Simulation summary

- LiY₂CuTe₄ [No. 26]: DFT-HSE06 calculated band gap 1.66 eV
- LiBaPb₂MgF₉ [No. 8]: DFT-HSE06 calculated band gap 6.07 eV
- Rb₂Pd₃Se₄ [No. 70]: r2SCAN+rVV10 calculated band gap 1.04 eV
- CsH [No. 194]: DFT-r2SCAN calculated band gap 3.20 eV; vs lab value: CsH (Fm-3m): band gap = 4.4 eV (at zero pressure)
- Cs₂LiYI₆ [No. 225]: r2SCAN+rVV10 calculated band gap 3.38 eV
- AgFeCl₆ [No. 10]: r2SCAN+U calculated band gap 0.63 eV
- LiPbBrF₂ [No. 99]: DFT-HSE06 calculated band gap 4.57 eV
- Cs₂CuTaSe₄ [No. 5]: DFT-HSE06 calculated band gap 2.69 eV
- MgH2F4 [P21/c], start: r²SCAN: GW (G0W0@r2SCAN) calculated band gap 13.28 eV
- B2As4O9 [R3]: DFT-HSE06 calculated band gap 4.88 eV
- KScW₂O₈ [No. 12]: DFT-HSE06 calculated band gap 4.72 eV
- NaBi(BO₃)₂ [No. 148]: DD-r2SCANH with spin-orbit coupling calculated band gap 4.38 eV
- cubic SrCl₂: DFT-HSE06 calculated band gap 6.67 eV; vs lab value: band gap = 7.5 eV
- Bi4Te3Se3 [R3m]: DFT-HSE06 calculated band gap 0.68 eV
- ullmannite-type IrSbSe: DFT-HSE06 calculated band gap 1.91 eV
- V2Pt [I4/mmm]: DFT-r2SCAN calculated band gap 0.00 eV